Simulation summary

| Compound | Symmetry | Method | Mean distance from the Ga site to its 3 nearest neighbours [Å] |
|---|---|---|---|
| CaTlGaN2 | Cm | PBEsol | 2.047 |